First-principles data

At the transition-state theory on ωB97M-V//r²SCAN+rVV10 level, the reaction O-H* + AsH3 → O-AsH2* + H2 on dried amorphous SiO2, with strained, exposed Si and 1.4 free OH per nm² (1.45 nm² cell, gas at 10 Pa) (remark: r2SCAN+rVV10 missed its lab check on sticking probabilities; one patch of a glass that a learned potential made; the slab has a lower form; with estimated vibrations) shows a log10(k/s⁻¹) from the adsorbed state at 250 °C of -12.3.